Formula & Space group & Case & Method & Remark & E$_{vac}$ − E$_{VBM}$ [eV] & measured \\
\hline
(010)-oriented Ga$_{4}$Al$_{2}$Sb$_{3}$As$_{3}$ surface & Cm & slab thickness = 18.8 Å & DFT-PBE & - & 4.50 & - \\
(10-10)-oriented Pb$_{2}$CdS$_{2}$Se surface & P-3m1 & slab thickness = 14.2 Å & DFT-PBEsol & - & 4.84 & - \\
dicesium trisulfide (Cs$_{2}$S$_{3}$) & Cmc2$_{1}$ & (100) facet, slab thickness = 7.6 Å & PBE0@PBE & - & 5.30 & - \\
magnesium monosulfide (MgS) & - & (001) slab, approx. thickness 10 Å, Ca instead of the outermost Mg & DFT-PBEsol & - & 4.53 & - \\
In$_{5}$GaSe$_{6}$ & Cm & isolated sheet, 1L & PBE+D3(BJ) & doubtful & 5.95 & - \\
2H-molybdenum(IV) telluride & P6$_{3}$/mmc & isolated sheet, 3L & r2SCAN+rVV10 & - & 4.99 & MoTe2 (P63/mmc): ionisation energy 4.9 eV ((0001) face, photoemission) \\
(11-20)-oriented KYS$_{2}$ surface & R-3m & slab thickness = 6.1 Å & SCAN & - & 4.47 & - \\
zinc-blende AlAs & F-43m & (110) surface, 6.1 Å film & HSE06@PBE & - & 5.76 & AlAs (F-43m): ionisation energy 6 eV \\
BiInSb$_{2}$Te$_{6}$ & Cm & isolated sheet, 2L & PBE+D3(BJ) & doubtful & 5.02 & - \\
α-LiGaO2 & R-3m & (11-20) surface, 8.7 Å film & DFT-PBE & - & 5.91 & - \\
(0001)-oriented beta-trigermanium tetranitride surface & - & slab thickness = 7.7 Å & DFT-PBEsol & - & 5.99 & - \\
(11-20)-oriented InAlN$_{2}$ surface & P3m1 & slab thickness = 10.0 Å & PBE0@PBE & - & 6.42 & - \\
(010)-oriented SnGe$_{4}$Si surface & Imm2 & 6.2 Å slab, dangling bonds saturated with H & AM05 & - & 4.38 & - \\
lithium metaniobate (LiNbO$_{3}$) & - & (0001) slab, slab thickness of about 9 Å & DFT (LDA) & - & 7.02 & - \\
MgCaCl$_{4}$ & P2/m & isolated sheet, 2L & PBE+D3 & - & 8.26 & - \\
(010)-oriented BaSeS surface & Cc & slab thickness = 9.9 Å & PBE+D3 & - & 4.40 & - \\
cadmium dichloride (CdCl$_{2}$) & P-4m2 & isolated sheet, 1L & PBE+D3(BJ) & - & 7.94 & - \\
antifluorite Mg2Sn & Fm-3m & (111) surface, 7.9 Å film & DFT-PBE & - & 3.54 & - \\
(100)-oriented monoclinic yttrium sesquioxide surface & - & slab thickness = 4.5 Å & DFT-PBE & - & 4.81 & - \\
(010)-oriented Mg$_{4}$CdO$_{5}$ surface & Immm & slab thickness = 8.8 Å & PBE+D3 & - & 4.85 & - \\
(110)-oriented half-Heusler niobium iron antimonide surface & - & slab thickness = 4.2 Å & DFT-PBE & doubtful & 4.16 & - \\
(11-20)-oriented Ge$_{5}$Si surface & P3m1 & 6.1 Å slab, dangling bonds saturated with H & DFT-HSE06 & - & 5.10 & - \\
(11-20)-oriented Ga$_{2}$AlAs$_{2}$Sb surface & P3m1 & slab thickness = 4.2 Å & DFT-PBE & - & 5.22 & - \\
gudmundite (FeSbS) & - & (010) facet, slab thickness = 11.7 Å & DFT (LDA) & doubtful & 4.80 & - \\
zinc-blende GaN & F-43m & (110) surface, 9.6 Å film & DFT-PBEsol & - & 5.85 & GaN (P63mc): ionisation energy 7.5 eV (p-type; sum of electron affinity and band gap) \\
(010)-oriented BiAuO$_{3}$ surface & Ama2 & slab thickness = 13.2 Å & DFT-PBEsol & - & 5.43 & - \\
(11-20)-oriented Zn$_{2}$STe surface & P3m1 & slab thickness = 6.1 Å & DFT-PBEsol & - & 5.65 & - \\
(110)-oriented CsKSe surface & F-43m & slab thickness = 14.2 Å & revTPSS & - & 3.32 & - \\
(100)-oriented Al$_{3}$As$_{2}$Bi surface & I-4m2 & slab thickness = 8.3 Å & DFT-PBE & - & 4.55 & - \\
ZrSeTe & R3m & isolated sheet, 3L & PW91 & - & 5.59 & - \\
(11-20)-oriented Ag$_{2}$ClBr surface & R-3m & slab thickness = 7.9 Å & PBE+D3(BJ) & - & 5.79 & - \\
Hf$_{2}$ZrS$_{4}$Se$_{2}$ & C2/m & isolated sheet, 2L & vdW-DF-cx & - & 5.99 & - \\